First-principles data

crystal & symmetry & method & result \\
\hline
rhombohedral BiSbSTe$_{2}$ & #160 & PBE+D3(BJ) & average electron effective mass 0.17 mₑ \\
rhombohedral ordered SnS$_{1.25}$Se$_{0.75}$ & #160 & r2SCAN meta-GGA & a-axis length 7.498 Å; c lattice constant 18.52 Å \\